Calculated properties

When a stack with a mixed oxide of tellurium (75%) and aluminum (25%) between amorphous SiO2 and amorphous HfO2 is calculated with DFT (r2SCAN) (remark: a learned potential made the glass), the ΔVT is -0.633 V, the added stack thickness Δt is 3.22 Å and the per-cation energy referenced to the corresponding crystalline oxide is -0.101 eV.
We ran DFT (r2SCAN) on a stack with a mixed oxide of promethium (75%) and niobium (25%) between amorphous SiO2 and amorphous HfO2 (remark: a learned potential made the glass) and found that its ΔVT is -0.338 V, its added stack thickness Δt is 2.78 Å and its per-cation energy referenced to the corresponding crystalline oxide is -0.349 eV.
When a stack with a mixed oxide of tellurium (75%) and boron (25%) between amorphous SiO2 and amorphous HfO2 is calculated with DFT (r2SCAN) (remark: a learned potential made the glass), the ΔVT is -0.722 V, the added stack thickness Δt is 3.26 Å and the per-cation energy referenced to the corresponding crystalline oxide is -0.168 eV.
When amorphous SiO2/HfO2 with an oxide layer of 75% Ag and 25% Ge is calculated with DFT (r2SCAN) (remark: a learned potential made the glass), the ΔVT is -0.781 V, the added stack thickness Δt is 2.10 Å and the per-cation energy referenced to the corresponding crystalline oxide is 0.024 eV.
When a stack with a mixed oxide of scandium (75%) and gadolinium (25%) between amorphous SiO2 and amorphous HfO2 is calculated with DFT (r2SCAN) (remark: a learned potential made the glass), the ΔVT is -0.302 V, the added stack thickness Δt is 2.24 Å and the per-cation energy referenced to the corresponding crystalline oxide is 0.134 eV.
We ran DFT (r2SCAN) on a stack with a mixed oxide of actinium (50%) and yttrium (50%) between amorphous SiO2 and amorphous HfO2 (remark: a learned potential made the glass) and found that its ΔVT is -0.533 V, its added stack thickness Δt is 2.98 Å and its per-cation energy referenced to the corresponding crystalline oxide is -0.392 eV.
We ran DFT (r2SCAN) on amorphous SiO2/HfO2 with an oxide layer of 50% Be and 50% Sr (remark: a learned potential made the glass) and found that its ΔVT is -0.723 V, its added stack thickness Δt is 1.78 Å and its per-cation energy referenced to the corresponding crystalline oxide is -0.483 eV.
When a stack with a mixed oxide of aluminum (50%) and tin (50%) between amorphous SiO2 and amorphous HfO2 is calculated with DFT (r2SCAN) (remark: a learned potential made the glass), the ΔVT is 0.034 V, the added stack thickness Δt is 2.37 Å and the per-cation energy referenced to the corresponding crystalline oxide is 0.635 eV.
When amorphous SiO2/HfO2 with an oxide layer of 75% Bi and 25% Sn is calculated with DFT (r2SCAN) (remark: a learned potential made the glass), the ΔVT is -0.549 V, the added stack thickness Δt is 3.04 Å and the per-cation energy referenced to the corresponding crystalline oxide is -0.102 eV.
We ran DFT (r2SCAN) on BiO_x-inserted amorphous SiO2/HfO2 (remark: a learned potential made the glass) and found that its ΔVT is -0.673 V, its added stack thickness Δt is 3.15 Å and its per-cation energy referenced to the corresponding crystalline oxide is -0.387 eV.
We ran DFT (r2SCAN) on a stack with a mixed oxide of zirconium (75%) and titanium (25%) between amorphous SiO2 and amorphous HfO2 (remark: a learned potential made the glass) and found that its ΔVT is -0.047 V, its added stack thickness Δt is 2.60 Å and its per-cation energy referenced to the corresponding crystalline oxide is 0.326 eV.
When a stack with a mixed oxide of scandium (75%) and magnesium (25%) between amorphous SiO2 and amorphous HfO2 is calculated with DFT (r2SCAN) (remark: a learned potential made the glass), the ΔVT is -0.183 V, the added stack thickness Δt is 1.97 Å and the per-cation energy referenced to the corresponding crystalline oxide is 0.240 eV.
We ran DFT (r2SCAN) on a stack with a mixed oxide of aluminum (50%) and titanium (50%) between amorphous SiO2 and amorphous HfO2 (remark: a learned potential made the glass) and found that its ΔVT is -0.034 V, its added stack thickness Δt is 2.21 Å and its per-cation energy referenced to the corresponding crystalline oxide is 0.295 eV.
We ran DFT (r2SCAN) on a stack with a mixed oxide of sodium (50%) and vanadium (50%) between amorphous SiO2 and amorphous HfO2 (remark: a learned potential made the glass) and found that its ΔVT is -1.17 V, its added stack thickness Δt is 2.62 Å and its per-cation energy referenced to the corresponding crystalline oxide is -0.972 eV.
When a stack with a mixed oxide of neodymium (50%) and phosphorus (50%) between amorphous SiO2 and amorphous HfO2 is calculated with DFT (r2SCAN) (remark: a learned potential made the glass), the ΔVT is -0.519 V, the added stack thickness Δt is 3.25 Å and the per-cation energy referenced to the corresponding crystalline oxide is -0.881 eV.
We ran DFT (r2SCAN) on amorphous SiO2/HfO2 with an oxide layer of 75% Nd and 25% Ga (remark: a learned potential made the glass) and found that its ΔVT is -0.535 V, its added stack thickness Δt is 2.54 Å and its per-cation energy referenced to the corresponding crystalline oxide is -0.265 eV.